Formula, Symmetry, Theory, Result
DyBiO4, I41/a, HSE06, formation energy per atom -2.01 eV/atom
Mg8Ru5Os3B32, Pm, HSE06, calculated band-gap energy 0.00 eV
VBO4, P2/c, r2SCAN+U, modulus of elasticity in shear 28 GPa; modulus of elasticity in tension 63 GPa
(100) FeNbO4 surface, Pmmn, r2SCAN+U, surface energy per unit area 0.71 J/m2